HSE06 hybrid DFT predicts that ordered Tl2Cd0.5Hg0.5SiTe4 (space group P-42m) has a crystal density of 7.001 g/cm3, a mean NN distance of 2.828 Å, a lattice parameter a of 8.567 Å, a c of 7.134 Å, an average distance between Hg and its 4 nearest neighbours of 2.868 Å and an average distance between Cd and its 4 nearest neighbours of 2.866 Å. DFT-LDA gives a (001)-oriented surface of Rh2In5 intermetallic (space group C2/m) (14.3-Å-thick slab) (remark: doubtful: it includes the strain energy of another functional's geometry) a surface energy σ of 1.19 J m-2. r2SCAN meta-GGA gives a (100)-oriented surface of silver copper indium telluride (AgCuIn2Te4) (space group I-42m) (15.8-Å-thick slab) a surface energy σ of 0.68 J m-2. SevenNet-l3i5 (machine-learned potential) predicts that a neutral native F interstitial (F_i) in Cs3TeO4F (space group P-43m) (pure-element reservoirs, 36-atom supercell) has a formation enthalpy of -1.73 eV. r2SCAN+rVV10 predicts that the (110) surface of K2MnH6 (space group Fm-3m) (11.4 Å film) has a total magnetic moment per atom of 0.33 μB/atom. HSE06 hybrid DFT predicts that the neutral H interstitial (H_i) in beta-FeSO4 (supercell of 48 atoms) (remark: doubtful) has a computed maximum bandgap in the neighbourhood of the Fermi energy of 1.897 eV. SevenNet-l3i5 (machine-learned potential) predicts that Ag2In2S3O (space group Pm) (remark: doubtful: the cell and its end members may not have kept one structure) has a mixing enthalpy with respect to R-3m AgInO2 and R-3m AgInS2 of 42.47 meV atom⁻¹. r2SCAN meta-GGA predicts that Mo5WIr4Ni2 (space group Cm) has a N(E) within ~0.4 eV of E_F of 0.785 states/eV per atom and a mixing enthalpy with respect to P-6m2 Mo3Ir2Ni and P-6m2 W3Ir2Ni of 0.336 meV atom⁻¹. DFT (PBEsol) gives neutral Si on the Ge site (Si_Ge) (site 6 of 7) in ordered Ge0.875Si0.125 (space group Pm) (32-atom cell, Si-rich growth conditions) a formation enthalpy of 0.05 eV. HSE06 hybrid DFT gives In6NPAs4 (space group C2) a computed electronic gap between occupied and empty levels of 0.128 eV. optB86b-vdW predicts that a neutral K vacancy (V_K) (site 2 of 2) in potassium yttrium bismuth sulfide (K2YBiS4) (space group P2/m) (supercell of 32 atoms) has a computed maximum bandgap in the neighbourhood of the Fermi energy of 2.138 eV and a computed electronic gap between occupied and empty levels of 0.000 eV. HSE06 hybrid DFT predicts that ScMoCr4 (space group F-43m) has a K_0 of 233 GPa. r2SCAN+D3(BJ)-ATM predicts that a (100)-oriented surface of V7Mo2 intermetallic (space group C2/m) (13.5-Å-thick slab) (remark: doubtful: it includes the strain energy of another functional's geometry) has a surface energy σ of 3.34 J m-2. r2SCAN+SOC gives the (100) surface of Ca2Sc2Sb2P (space group I4/mmm) (7.2 Å film) a computed band gap of 0.00 eV. MGGAC predicts that hafnium niobium chromium carbide (Hf2NbCr2C5) (space group R3m) has a N(E) within ~0.4 eV of E_F of 0.267 states/eV per atom, a spin polarization around the Fermi energy of 37.98 % and a maximum atom-resolved spin moment of 2.393 μB. optB88-vdW predicts that a neutral Te vacancy (site 2 of 7) in Cd3Zn4Te7 (space group P1) (42-atom cell, from the pure elements) (remark: doubtful: it includes the strain energy of another functional's geometry) has a formation enthalpy of 2.29 eV. optB86b-vdW predicts that iridium nickel germanide (IrNiGe2) (space group Pmc21) has a computed band gap of 0.00 eV. r2SCAN meta-GGA gives a neutral H interstitial in Mg2Sc3Ag (space group P4/mmm) (24-atom cell) a largest displacement of a host atom of 0.125 Å. r2SCAN meta-GGA gives the neutral Li interstitial (Li_i) in ordered Ba0.5Sr0.5Ga2O4 (space group P-31m) (supercell of 42 atoms) a largest displacement of a host atom of 0.412 Å. DFT (PBEsol) predicts that a (110)-oriented surface of W2Mo intermetallic (space group I4/mmm) (11.1-Å-thick slab) has an electron work function of 4.79 eV. r2SCAN meta-GGA predicts that ordered In0.25Al0.375Ga0.375P0.75Sb0.25 (space group Cm) has an average distance between Ga and its 4 nearest neighbours of 2.481 Å and an average distance between Al and its 4 nearest neighbours of 2.481 Å. HSE06 hybrid DFT predicts that a neutral native P interstitial (P_i) in ordered In0.75Al0.25P0.5Sb0.5 (space group Cmm2) (supercell of 32 atoms) has a computed maximum bandgap in the neighbourhood of the Fermi energy of 0.563 eV, a computed electronic gap between occupied and empty levels of 0.563 eV, a cell spin magnetic moment of 1 μB and a maximum atom-resolved spin moment of 0.188 μB. HSE06 hybrid DFT gives LaSi2TaO8 (space group I-4) a computed maximum bandgap in the neighbourhood of the Fermi energy of 4.750 eV and a computed electronic gap between occupied and empty levels of 4.750 eV. rVV10 predicts that PtNiCuRu intermetallic (space group Imm2) (remark: doubtful) has a N(E) within ~0.4 eV of E_F of 1.366 states/eV per atom.